Calculated properties

With PBEsol, we obtain for ordered Al₀.₈Ga₀.₂N [R3m, no. 160] (biaxial ε_∥ = +0.8%, (0001) plane) a unit cell dimension a of 3.137 Å, a c-axis lattice parameter of 38.00 Å, a density ρ of 3.809 g/cm3, an average distance from each atom to its closest neighbor of 1.901 Å, a minimum first-shell coordination distance d_min of Ga of 1.934 Å and a maximum first-shell bond length around gallium of 1.957 Å.